Relaxed structures from a DFT study of the etch step (*O)SiF3 + PF3(g) → *OPF2 + SiF4(g) (PF3 breaking the last Si-O back bond; once the site has reacted with 1 HF) on α-quartz SiO2(0001) with 9.7 geminal silanols per nm²

They can include metastable forms, forms that only their symmetry keeps from distorting, and reference structures, such as a clean host or a free molecule. Many lattices were held, and may come from another functional. Learned potentials proposed many of the starting structures, and made any amorphous part.

A slab (6 F, 27 H, 82 O, 1 P and 35 Si atoms), relaxed in r2SCAN+rVV10 with the first 56 atoms held:
151
Lattice="12.8783 0 0 -6.4392 11.153 0 0 0 25" pbc="T T F"
O 4.898 0.035 6
H 0.004 0.703 6.009
O 0.299 1.628 6
H 8.283 2.296 6.009
O 8.578 3.221 6
H 3.683 3.89 6.009
O 3.978 4.815 6
H -0.916 5.483 6.009
O -0.621 6.408 6
H 7.363 7.076 6.009
O 7.658 8.001 6
H 2.764 8.669 6.009
O 3.058 9.595 6
H -1.836 10.263 6.009
H 6.634 0.006 6.192
H 2.035 1.599 6.192
H 10.314 3.192 6.192
H 5.714 4.786 6.192
H 1.115 6.379 6.192
H -3.484 7.972 6.192
H 4.794 9.565 6.192
O 7.541 0.274 6.441
O 2.942 1.867 6.441
O -1.658 3.46 6.441
O 6.621 5.053 6.441
O 2.022 6.647 6.441
O -2.578 8.24 6.441
O 5.701 9.833 6.441
Si 4.106 0.968 7.098
Si -0.493 2.562 7.098
Si 7.786 4.155 7.098
Si 3.187 5.748 7.098
Si -1.413 7.341 7.098
Si 6.866 8.935 7.098
Si 2.267 10.528 7.098
O 9.677 0.513 7.697
O 5.077 2.107 7.697
O 0.478 3.7 7.697
O 8.757 5.293 7.697
O 4.157 6.887 7.697
O -0.442 8.48 7.697
O -5.042 10.073 7.697
O -0.869 1.538 8.291
O 7.41 3.131 8.291
O 2.81 4.724 8.291
O -1.789 6.317 8.291
O 6.49 7.911 8.291
O 1.891 9.504 8.291
O -2.709 11.097 8.291
Si 10.744 0.739 8.89
Si 6.144 2.333 8.89
Si 1.545 3.926 8.89
Si -3.054 5.519 8.89
Si 5.225 7.113 8.89
Si 0.625 8.706 8.89
Si -3.974 10.299 8.89
O 6.628 0.915 9.486
O 2.053 2.522 9.514
O 10.286 4.103 9.503
O 5.717 5.703 9.498
O 1.08 7.285 9.494
O -3.477 8.887 9.475
O 4.802 10.468 9.455
O 10.054 1.566 10.091
O 5.471 3.167 10.097
O 0.855 4.761 10.09
O 9.143 6.383 10.095
O 4.494 7.935 10.067
O -0.061 9.542 10.091
O -4.661 11.136 10.084
Si 4.446 9.436 10.646
Si 1.733 1.467 10.7
Si 9.997 3.057 10.703
Si 5.431 4.662 10.7
Si 0.817 6.251 10.709
Si -3.74 7.883 10.714
Si -0.122 11.034 10.688
O 2.967 9.717 11.225
O 4.842 0.105 11.309
O 0.252 1.703 11.297
O 8.535 3.255 11.359
O 3.969 4.858 11.354
O -0.616 6.439 11.425
O 7.725 8.206 11.431
O -1.76 3.278 11.847
O 6.556 4.889 11.843
O 1.977 6.489 11.811
O -2.574 8.112 11.806
O 5.514 9.615 11.83
O 7.398 0.109 11.873
O 2.815 1.641 11.901
Si 2.317 10.584 12.424
Si 4.15 0.96 12.483
Si -0.441 2.59 12.456
Si 7.852 4.185 12.494
Si 3.271 5.799 12.469
Si -1.325 7.397 12.529
Si 6.877 9.07 12.503
O 9.785 0.566 12.935
O 5.18 2.091 13.011
O 0.627 3.68 12.973
O 8.939 5.243 13.022
O 4.344 6.876 12.987
O -5.151 10.363 13.004
O -0.241 8.471 13.052
H -5.706 10.972 13.514
O -0.815 1.646 13.721
O 1.997 9.659 13.703
O 3.862 0.014 13.765
O 7.376 3.294 13.771
O 2.815 4.928 13.758
O -1.844 6.586 13.821
O 6.494 8.165 13.782
Si 10.761 0.804 14.215
Si 1.544 4.065 14.247
Si 6.064 2.519 14.29
Si -2.988 5.549 14.315
Si 5.269 7.243 14.275
Si 0.769 8.775 14.292
O -2.057 4.302 14.812
O 1.511 7.475 14.91
O 4.971 10.651 14.865
O 2.307 2.804 14.956
O 6.035 5.99 14.954
F -3.44 9.034 15.019
H 10.416 3.471 15.134
H 4.547 9.801 15.1
Si -3.253 10.58 15.07
O 6.627 1.257 15.179
H 4.182 3.302 15.203
H -0.341 4.744 15.213
H 5.583 5.161 15.2
H 1.053 6.649 15.167
H 8.977 1.649 15.278
O 9.938 1.761 15.268
O 5.145 3.451 15.274
O 0.626 4.913 15.288
H 3.363 7.843 15.274
O 4.313 8.07 15.312
H -0.058 10.547 15.304
H 1.807 2.122 15.418
H 8.023 6.207 15.353
O -0.01 9.589 15.447
F 1.816 0.125 15.456
O 8.968 6.067 15.526
H 6.358 1.304 16.11
F -2.339 10.938 16.31
F 5.705 1.665 17.853
P 4.217 2.114 18.217
F 4.616 3.288 19.175
F 3.956 1.022 19.307

A slab (6 F, 27 H, 82 O, 1 P and 35 Si atoms), relaxed in r2SCAN+rVV10 with the first 56 atoms held:
151
Lattice="12.8783 0 0 -6.4392 11.153 0 0 0 25" pbc="T T F"
O 4.898 0.035 6
H 0.004 0.703 6.009
O 0.299 1.628 6
H 8.283 2.296 6.009
O 8.578 3.221 6
H 3.683 3.89 6.009
O 3.978 4.815 6
H -0.916 5.483 6.009
O -0.621 6.408 6
H 7.363 7.076 6.009
O 7.658 8.001 6
H 2.764 8.669 6.009
O 3.058 9.595 6
H -1.836 10.263 6.009
H 6.634 0.006 6.192
H 2.035 1.599 6.192
H 10.314 3.192 6.192
H 5.714 4.786 6.192
H 1.115 6.379 6.192
H -3.484 7.972 6.192
H 4.794 9.565 6.192
O 7.541 0.274 6.441
O 2.942 1.867 6.441
O -1.658 3.46 6.441
O 6.621 5.053 6.441
O 2.022 6.647 6.441
O -2.578 8.24 6.441
O 5.701 9.833 6.441
Si 4.106 0.968 7.098
Si -0.493 2.562 7.098
Si 7.786 4.155 7.098
Si 3.187 5.748 7.098
Si -1.413 7.341 7.098
Si 6.866 8.935 7.098
Si 2.267 10.528 7.098
O 9.677 0.513 7.697
O 5.077 2.107 7.697
O 0.478 3.7 7.697
O 8.757 5.293 7.697
O 4.157 6.887 7.697
O -0.442 8.48 7.697
O -5.042 10.073 7.697
O -0.869 1.538 8.291
O 7.41 3.131 8.291
O 2.81 4.724 8.291
O -1.789 6.317 8.291
O 6.49 7.911 8.291
O 1.891 9.504 8.291
O -2.709 11.097 8.291
Si 10.744 0.739 8.89
Si 6.144 2.333 8.89
Si 1.545 3.926 8.89
Si -3.054 5.519 8.89
Si 5.225 7.113 8.89
Si 0.625 8.706 8.89
Si -3.974 10.299 8.89
O 6.623 0.912 9.48
O 2.048 2.527 9.524
O 10.31 4.1 9.473
O 5.706 5.697 9.489
O 1.099 7.297 9.511
O -3.482 8.885 9.478
O 4.797 10.473 9.477
O 10.035 1.563 10.077
O 5.47 3.165 10.098
O 0.85 4.769 10.082
O 9.147 6.377 10.098
O 4.498 7.932 10.07
O -0.075 9.545 10.087
O -4.647 11.144 10.092
Si 1.75 1.475 10.722
Si 9.981 3.06 10.664
Si 5.417 4.66 10.696
Si 0.824 6.251 10.713
Si -3.751 7.877 10.711
Si 4.441 9.427 10.658
Si -0.122 11.04 10.69
O 2.961 9.68 11.246
O 0.27 1.71 11.331
O 8.505 3.294 11.264
O 3.951 4.849 11.344
O 4.865 0.134 11.352
O -0.621 6.464 11.404
O 7.706 8.184 11.418
O -1.802 3.264 11.83
O 6.538 4.911 11.837
O 1.959 6.46 11.85
O -2.598 8.109 11.822
O 7.422 0.109 11.851
O 2.844 1.669 11.908
O 5.505 9.59 11.851
Si -0.469 2.614 12.449
Si 7.856 4.201 12.434
Si 2.321 10.58 12.426
Si 4.188 1.023 12.522
Si 3.246 5.734 12.497
Si -1.331 7.401 12.514
Si 6.869 9.038 12.507
O 9.822 0.535 12.914
O 0.523 3.784 12.94
O 8.951 5.278 12.932
O 4.307 6.811 13.044
O -5.135 10.3 13.029
O 5.216 2.141 13.064
O -0.259 8.479 13.063
H -5.649 10.873 13.618
O -0.848 1.714 13.744
O 7.47 3.317 13.721
O 1.976 9.665 13.716
O 3.872 0.063 13.795
O 2.787 4.829 13.758
O -1.826 6.57 13.811
O 6.494 8.101 13.776
Si 10.752 0.826 14.217
Si 1.469 4.034 14.234
Si 6.238 2.437 14.306
Si -3.044 5.598 14.256
Si 5.252 7.211 14.294
Si 0.764 8.765 14.282
O 7.001 1.123 14.877
O 2.005 2.668 14.908
O -2.281 4.339 14.923
O 5.008 10.686 14.865
O 5.906 5.903 15.017
O 1.485 7.502 14.987
H 10.197 3.462 15.112
H 1.062 6.625 15.148
F -3.218 9.08 15.129
H 4.584 9.84 15.105
Si -3.153 10.66 15.149
H 6.569 0.302 15.172
H 8.901 1.546 15.236
O 9.859 1.735 15.246
H 6.865 5.968 15.192
H -0.352 4.819 15.254
O 0.611 4.982 15.266
O 8.833 6.318 15.33
H 3.381 7.851 15.314
O 4.328 8.083 15.323
H 1.398 2.084 15.372
H 5.448 4.198 15.378
H -3.993 7.281 15.376
O -0.081 9.646 15.382
F 1.839 0.007 15.528
O 5.482 3.227 15.49
H -0.021 9.396 16.308
F -2.247 11.07 16.364
F 3.216 2.422 17.617
P 3.496 3.97 17.597
F 4.837 3.948 18.417
F 2.541 4.348 18.797

A slab (2 F, 27 H, 82 O, 1 P and 34 Si atoms), relaxed in r2SCAN+rVV10 with the first 56 atoms held:
146
Lattice="12.8783 0 0 -6.4392 11.153 0 0 0 25" pbc="T T F"
O 4.898 0.035 6
H 0.004 0.703 6.009
O 0.299 1.628 6
H 8.283 2.296 6.009
O 8.578 3.221 6
H 3.683 3.89 6.009
O 3.978 4.815 6
H -0.916 5.483 6.009
O -0.621 6.408 6
H 7.363 7.076 6.009
O 7.658 8.001 6
H 2.764 8.669 6.009
O 3.058 9.595 6
H -1.836 10.263 6.009
H 6.634 0.006 6.192
H 2.035 1.599 6.192
H 10.314 3.192 6.192
H 5.714 4.786 6.192
H 1.115 6.379 6.192
H -3.484 7.972 6.192
H 4.794 9.565 6.192
O 7.541 0.274 6.441
O 2.942 1.867 6.441
O -1.658 3.46 6.441
O 6.621 5.053 6.441
O 2.022 6.647 6.441
O -2.578 8.24 6.441
O 5.701 9.833 6.441
Si 4.106 0.968 7.098
Si -0.493 2.562 7.098
Si 7.786 4.155 7.098
Si 3.187 5.748 7.098
Si -1.413 7.341 7.098
Si 6.866 8.935 7.098
Si 2.267 10.528 7.098
O 9.677 0.513 7.697
O 5.077 2.107 7.697
O 0.478 3.7 7.697
O 8.757 5.293 7.697
O 4.157 6.887 7.697
O -0.442 8.48 7.697
O -5.042 10.073 7.697
O -0.869 1.538 8.291
O 7.41 3.131 8.291
O 2.81 4.724 8.291
O -1.789 6.317 8.291
O 6.49 7.911 8.291
O 1.891 9.504 8.291
O -2.709 11.097 8.291
Si 10.744 0.739 8.89
Si 6.144 2.333 8.89
Si 1.545 3.926 8.89
Si -3.054 5.519 8.89
Si 5.225 7.113 8.89
Si 0.625 8.706 8.89
Si -3.974 10.299 8.89
O 6.644 0.913 9.467
O 2.047 2.524 9.523
O 10.298 4.104 9.491
O 5.706 5.695 9.484
O 1.09 7.293 9.509
O -3.478 8.885 9.473
O 4.788 10.47 9.475
O 10.046 1.572 10.084
O 5.478 3.16 10.105
O 0.85 4.766 10.085
O 9.143 6.381 10.095
O 4.488 7.931 10.065
O -0.063 9.544 10.089
O -4.652 11.138 10.09
Si 1.737 1.468 10.712
Si 9.997 3.063 10.691
Si 5.43 4.661 10.695
Si 0.822 6.25 10.716
Si -3.746 7.881 10.71
Si 4.432 9.426 10.658
Si -0.108 11.041 10.674
O 4.856 0.135 11.285
O 0.258 1.693 11.317
O 8.536 3.287 11.337
O 2.954 9.69 11.253
O 3.966 4.843 11.351
O -0.611 6.456 11.43
O 7.715 8.202 11.418
O -1.76 3.278 11.835
O 6.559 4.92 11.823
O 1.972 6.461 11.836
O -2.584 8.112 11.809
O 5.498 9.586 11.845
O 7.411 0.118 11.856
O 2.828 1.653 11.908
Si 2.319 10.598 12.433
Si 4.178 0.984 12.47
Si -0.447 2.595 12.458
Si 7.862 4.227 12.472
Si 3.268 5.76 12.485
Si -1.329 7.409 12.528
Si 6.864 9.042 12.508
O 9.818 0.559 12.916
O 0.614 3.702 12.958
O 8.947 5.302 12.981
O 4.333 6.837 13.014
O -5.172 10.332 13.024
O 5.196 2.09 13.05
O -0.261 8.497 13.063
H -5.708 10.883 13.613
O -0.83 1.69 13.745
O 1.977 9.707 13.738
O -2.542 11.11 13.714
O 7.41 3.362 13.759
O 2.823 4.868 13.768
O -1.828 6.605 13.834
O 6.5 8.114 13.776
Si 10.757 0.819 14.221
Si 1.518 4.055 14.249
Si 6.196 2.441 14.286
Si -3.013 5.595 14.299
Si 5.273 7.203 14.289
Si 0.761 8.799 14.284
O -2.126 4.329 14.823
O 6.989 1.196 14.947
O 1.498 7.506 14.92
O 5.008 10.67 14.853
O 2.171 2.756 15.002
O 6.031 5.951 14.977
H 10.335 3.495 15.121
H 1.049 6.66 15.133
H 4.59 9.82 15.097
P -3.353 10.924 15.062
H 6.601 0.34 15.217
H -0.361 4.79 15.19
H 5.624 5.091 15.202
H 8.932 1.577 15.266
O 9.895 1.737 15.265
O 0.606 4.957 15.258
H 7.983 6.215 15.337
H 3.389 7.85 15.293
O 4.34 8.067 15.319
F -2.915 9.417 15.345
H 4.38 3.117 15.413
O 5.322 3.329 15.35
O -0.002 9.708 15.412
H 1.585 2.213 15.54
O 8.946 6.21 15.467
H -0.879 9.42 15.694
F 4.162 0.428 16.058

A slab (2 F, 27 H, 82 O, 1 P and 34 Si atoms), relaxed in r2SCAN+rVV10 with the first 56 atoms held:
146
Lattice="12.8783 0 0 -6.4392 11.153 0 0 0 25" pbc="T T F"
O 4.898 0.035 6
H 0.004 0.703 6.009
O 0.299 1.628 6
H 8.283 2.296 6.009
O 8.578 3.221 6
H 3.683 3.89 6.009
O 3.978 4.815 6
H -0.916 5.483 6.009
O -0.621 6.408 6
H 7.363 7.076 6.009
O 7.658 8.001 6
H 2.764 8.669 6.009
O 3.058 9.595 6
H -1.836 10.263 6.009
H 6.634 0.006 6.192
H 2.035 1.599 6.192
H 10.314 3.192 6.192
H 5.714 4.786 6.192
H 1.115 6.379 6.192
H -3.484 7.972 6.192
H 4.794 9.565 6.192
O 7.541 0.274 6.441
O 2.942 1.867 6.441
O -1.658 3.46 6.441
O 6.621 5.053 6.441
O 2.022 6.647 6.441
O -2.578 8.24 6.441
O 5.701 9.833 6.441
Si 4.106 0.968 7.098
Si -0.493 2.562 7.098
Si 7.786 4.155 7.098
Si 3.187 5.748 7.098
Si -1.413 7.341 7.098
Si 6.866 8.935 7.098
Si 2.267 10.528 7.098
O 9.677 0.513 7.697
O 5.077 2.107 7.697
O 0.478 3.7 7.697
O 8.757 5.293 7.697
O 4.157 6.887 7.697
O -0.442 8.48 7.697
O -5.042 10.073 7.697
O -0.869 1.538 8.291
O 7.41 3.131 8.291
O 2.81 4.724 8.291
O -1.789 6.317 8.291
O 6.49 7.911 8.291
O 1.891 9.504 8.291
O -2.709 11.097 8.291
Si 10.744 0.739 8.89
Si 6.144 2.333 8.89
Si 1.545 3.926 8.89
Si -3.054 5.519 8.89
Si 5.225 7.113 8.89
Si 0.625 8.706 8.89
Si -3.974 10.299 8.89
O 6.632 0.911 9.474
O 2.045 2.526 9.527
O 10.301 4.103 9.49
O 5.708 5.694 9.48
O 1.09 7.291 9.503
O -3.479 8.885 9.474
O 4.789 10.467 9.466
O 10.052 1.571 10.088
O 5.481 3.161 10.108
O 0.851 4.771 10.086
O 9.144 6.376 10.095
O 4.484 7.928 10.064
O -0.057 9.542 10.095
O -4.652 11.139 10.087
Si 1.737 1.465 10.716
Si 10.009 3.064 10.694
Si 5.437 4.664 10.693
Si 0.826 6.256 10.715
Si -3.759 7.877 10.707
Si 4.436 9.426 10.652
Si -0.106 11.038 10.683
O 2.957 9.697 11.244
O 4.862 0.111 11.313
O 0.259 1.69 11.32
O 8.548 3.285 11.344
O 3.977 4.849 11.358
O -0.599 6.476 11.443
O 7.687 8.179 11.389
O -1.745 3.284 11.834
O 6.57 4.922 11.817
O 1.984 6.477 11.827
O -2.6 8.106 11.812
O 5.499 9.588 11.837
O 7.42 0.126 11.858
O 2.839 1.652 11.902
Si 2.33 10.602 12.427
Si 4.166 0.961 12.485
Si -0.437 2.593 12.464
Si 7.869 4.227 12.472
Si 3.281 5.782 12.479
Si -1.338 7.421 12.534
Si 6.875 9.053 12.488
O 9.829 0.553 12.926
O -5.116 10.319 12.941
O 0.637 3.694 12.955
O 8.954 5.296 12.991
O 4.348 6.861 13.002
O 5.188 2.048 13.094
O -0.284 8.524 13.083
O 1.978 9.698 13.723
O -2.634 11.082 13.713
O -0.833 1.711 13.761
O 7.4 3.362 13.754
O 2.829 4.908 13.771
O -1.826 6.611 13.84
O 6.506 8.153 13.78
H -5.408 10.73 13.764
Si 10.764 0.829 14.233
Si 1.538 4.065 14.241
Si 6.192 2.453 14.305
Si -3.006 5.595 14.306
Si 5.287 7.226 14.278
Si 0.768 8.797 14.282
O -2.113 4.336 14.835
O 1.465 7.497 14.939
O 4.996 10.687 14.895
O 6.999 1.231 14.998
O 2.232 2.79 14.992
O 6.052 5.971 14.955
H 10.352 3.495 15.121
H 1.029 6.629 15.098
H 4.576 9.835 15.118
H -0.354 4.779 15.179
O 0.611 4.962 15.244
H 5.638 5.119 15.194
H 6.632 0.376 15.285
H 8.928 1.6 15.263
O 9.89 1.761 15.259
H 4.349 3.18 15.349
H 7.988 6.227 15.331
H 3.395 7.836 15.296
O 4.342 8.064 15.321
P -2.774 11.009 15.281
H 1.667 2.143 15.427
O 5.304 3.349 15.351
F -2.805 9.433 15.434
O 0.05 9.728 15.437
F 2.08 0.052 15.455
O 8.949 6.203 15.475
H -0.565 9.283 16.028

A slab (2 F, 27 H, 82 O, 1 P and 34 Si atoms), relaxed in r2SCAN+rVV10 with the first 56 atoms held:
146
Lattice="12.8783 0 0 -6.4392 11.153 0 0 0 25" pbc="T T F"
O 4.898 0.035 6
H 0.004 0.703 6.009
O 0.299 1.628 6
H 8.283 2.296 6.009
O 8.578 3.222 6
H 3.683 3.89 6.009
O 3.978 4.815 6
H -0.916 5.483 6.009
O -0.621 6.408 6
H 7.363 7.076 6.009
O 7.658 8.001 6
H 2.764 8.669 6.009
O 3.058 9.595 6
H -1.836 10.263 6.009
H 6.634 0.006 6.192
H 2.035 1.599 6.192
H 10.314 3.192 6.192
H 5.714 4.786 6.192
H 1.115 6.379 6.192
H -3.484 7.972 6.192
H 4.794 9.565 6.192
O 7.541 0.274 6.441
O 2.942 1.867 6.441
O -1.658 3.46 6.441
O 6.621 5.054 6.441
O 2.022 6.647 6.441
O -2.578 8.24 6.441
O 5.701 9.833 6.441
Si 4.106 0.968 7.098
Si -0.493 2.562 7.098
Si 7.786 4.155 7.098
Si 3.186 5.748 7.098
Si -1.413 7.342 7.098
Si 6.866 8.935 7.098
Si 2.267 10.528 7.098
O 9.677 0.514 7.697
O 5.077 2.107 7.697
O 0.478 3.7 7.697
O 8.757 5.293 7.697
O 4.157 6.887 7.697
O -0.442 8.48 7.697
O -5.042 10.073 7.697
O -0.869 1.538 8.291
O 7.41 3.131 8.291
O 2.81 4.724 8.291
O -1.789 6.317 8.291
O 6.49 7.911 8.291
O 1.891 9.504 8.291
O -2.709 11.097 8.291
Si 10.744 0.739 8.89
Si 6.144 2.333 8.89
Si 1.545 3.926 8.89
Si -3.054 5.519 8.89
Si 5.224 7.113 8.89
Si 0.625 8.706 8.89
Si -3.974 10.299 8.89
O 6.646 0.913 9.465
O 2.046 2.525 9.524
O 10.3 4.104 9.491
O 5.705 5.694 9.484
O 1.088 7.293 9.509
O -3.478 8.885 9.474
O 4.788 10.469 9.475
O 10.047 1.571 10.085
O 5.478 3.159 10.107
O 0.85 4.766 10.086
O 9.144 6.382 10.095
O 4.487 7.93 10.066
O -0.063 9.544 10.089
O -4.651 11.138 10.091
Si 1.738 1.468 10.714
Si 10 3.063 10.691
Si 5.431 4.661 10.695
Si 0.823 6.25 10.717
Si -3.745 7.881 10.712
Si 4.433 9.425 10.659
Si -0.105 11.043 10.672
O 4.859 0.138 11.281
O 0.259 1.692 11.321
O 8.538 3.287 11.336
O 2.955 9.689 11.255
O 3.968 4.842 11.353
O -0.608 6.456 11.436
O 7.718 8.205 11.422
O -1.756 3.28 11.834
O 6.561 4.921 11.821
O 1.975 6.462 11.835
O -2.582 8.112 11.809
O 5.5 9.585 11.844
O 7.414 0.119 11.855
O 2.831 1.655 11.908
Si 2.321 10.599 12.432
Si 4.178 0.98 12.469
Si -0.445 2.596 12.461
Si 7.863 4.226 12.47
Si 3.269 5.76 12.485
Si -1.329 7.408 12.532
Si 6.865 9.043 12.511
O 9.821 0.559 12.915
O 0.618 3.702 12.959
O 8.949 5.3 12.98
O 4.334 6.838 13.015
O -5.178 10.335 13.032
O 5.194 2.08 13.065
O -0.263 8.498 13.07
H -5.719 10.875 13.628
O -0.833 1.694 13.749
O 1.979 9.707 13.738
O -2.547 11.089 13.699
O 7.409 3.361 13.756
O 2.824 4.871 13.769
O -1.831 6.605 13.838
O 6.499 8.114 13.779
Si 10.757 0.819 14.222
Si 6.201 2.438 14.292
Si 1.521 4.056 14.251
Si -3.014 5.591 14.299
Si 5.274 7.202 14.291
Si 0.763 8.802 14.287
O -2.126 4.324 14.821
O 5.014 10.668 14.846
O 1.499 7.509 14.924
O 7.002 1.197 14.951
O 2.176 2.757 15.004
O 6.034 5.95 14.976
H 10.334 3.494 15.124
H 1.049 6.664 15.138
H 4.594 9.822 15.098
P -3.34 10.94 15.06
H 6.616 0.34 15.223
H -0.358 4.786 15.193
H 5.628 5.091 15.204
H 8.926 1.567 15.265
O 9.889 1.726 15.269
O 0.608 4.956 15.26
H 7.979 6.206 15.335
H 3.389 7.848 15.295
O 4.341 8.062 15.323
H 4.393 3.108 15.434
O 5.332 3.33 15.357
F -2.892 9.442 15.379
O 0.001 9.714 15.414
H 1.589 2.211 15.537
O 8.942 6.199 15.468
H -0.889 9.442 15.673
F 4.185 0.477 16.024

A slab (2 F, 27 H, 82 O, 1 P and 34 Si atoms), relaxed in r2SCAN+rVV10 with the first 56 atoms held:
146
Lattice="12.8783 0 0 -6.4392 11.153 0 0 0 25" pbc="T T F"
O 4.898 0.035 6
H 0.004 0.703 6.009
O 0.299 1.628 6
H 8.283 2.296 6.009
O 8.578 3.221 6
H 3.683 3.89 6.009
O 3.978 4.815 6
H -0.916 5.483 6.009
O -0.621 6.408 6
H 7.363 7.076 6.009
O 7.658 8.001 6
H 2.764 8.669 6.009
O 3.058 9.595 6
H -1.836 10.263 6.009
H 6.634 0.006 6.192
H 2.035 1.599 6.192
H 10.314 3.192 6.192
H 5.714 4.786 6.192
H 1.115 6.379 6.192
H -3.484 7.972 6.192
H 4.794 9.565 6.192
O 7.541 0.274 6.441
O 2.942 1.867 6.441
O -1.658 3.46 6.441
O 6.621 5.053 6.441
O 2.022 6.647 6.441
O -2.578 8.24 6.441
O 5.701 9.833 6.441
Si 4.106 0.968 7.098
Si -0.493 2.562 7.098
Si 7.786 4.155 7.098
Si 3.187 5.748 7.098
Si -1.413 7.341 7.098
Si 6.866 8.935 7.098
Si 2.267 10.528 7.098
O 9.677 0.513 7.697
O 5.077 2.107 7.697
O 0.478 3.7 7.697
O 8.757 5.293 7.697
O 4.157 6.887 7.697
O -0.442 8.48 7.697
O -5.042 10.073 7.697
O -0.869 1.538 8.291
O 7.41 3.131 8.291
O 2.81 4.724 8.291
O -1.789 6.317 8.291
O 6.49 7.911 8.291
O 1.891 9.504 8.291
O -2.709 11.097 8.291
Si 10.744 0.739 8.89
Si 6.144 2.333 8.89
Si 1.545 3.926 8.89
Si -3.054 5.519 8.89
Si 5.225 7.113 8.89
Si 0.625 8.706 8.89
Si -3.974 10.299 8.89
O 6.621 0.913 9.483
O 2.052 2.531 9.53
O 10.318 4.1 9.469
O 5.704 5.693 9.482
O 1.091 7.297 9.518
O -3.483 8.883 9.477
O 4.797 10.469 9.465
O 10.04 1.564 10.081
O 5.473 3.162 10.103
O 0.84 4.772 10.078
O 9.149 6.37 10.099
O 4.49 7.929 10.066
O -0.066 9.549 10.092
O -4.641 11.146 10.092
Si 4.442 9.427 10.649
Si 1.756 1.474 10.726
Si 9.994 3.063 10.664
Si 5.415 4.662 10.692
Si 0.816 6.249 10.72
Si -3.764 7.873 10.707
Si -0.108 11.042 10.698
O 2.963 9.694 11.236
O 0.275 1.709 11.329
O 8.52 3.309 11.266
O 3.952 4.849 11.345
O 4.883 0.128 11.376
O -0.621 6.474 11.429
O 7.673 8.156 11.379
O -1.789 3.267 11.831
O 6.537 4.917 11.829
O -2.614 8.105 11.823
O 5.504 9.593 11.838
O 7.44 0.127 11.852
O 2.86 1.673 11.907
O 1.954 6.449 11.854
Si -0.455 2.614 12.449
Si 7.853 4.209 12.429
Si 2.342 10.597 12.423
Si 4.187 1.01 12.533
Si 3.249 5.737 12.499
Si -1.346 7.416 12.528
Si 6.873 9.035 12.484
O 9.85 0.54 12.92
O 0.55 3.781 12.925
O 8.934 5.297 12.945
O -5.089 10.276 12.942
O 4.299 6.828 13.034
O -0.288 8.499 13.1
O 5.207 2.091 13.151
O 7.466 3.321 13.709
O 1.995 9.68 13.709
O -0.832 1.736 13.759
O 2.811 4.822 13.765
O -1.848 6.592 13.833
O 6.484 8.124 13.766
H -5.325 10.669 13.79
O -2.65 11.145 13.771
Si 10.773 0.841 14.227
Si 1.484 4.034 14.226
Si 6.271 2.432 14.349
Si -3.034 5.573 14.25
Si 5.245 7.234 14.284
Si 0.792 8.777 14.276
O 7.091 1.145 14.907
O 1.992 2.662 14.921
O -2.21 4.335 14.893
O 1.513 7.477 14.906
O 5.005 10.714 14.919
O 5.887 5.919 15.004
H 10.269 3.452 15.089
H 6.85 5.974 15.149
H 1.075 6.613 15.092
H 4.582 9.856 15.121
H 6.72 0.301 15.223
H 8.921 1.584 15.231
O 9.88 1.779 15.235
H -0.348 4.814 15.21
O 0.614 4.986 15.244
H 1.32 2.073 15.279
O 8.778 6.215 15.319
H 3.374 7.871 15.301
O 4.322 8.105 15.312
P -2.804 11.121 15.338
H 5.43 4.168 15.439
O 0.084 9.694 15.442
F -2.691 9.525 15.536
F -4.4 11.131 15.488
O 5.54 3.206 15.552
H -0.734 9.349 15.818
H 9.087 6.404 16.209
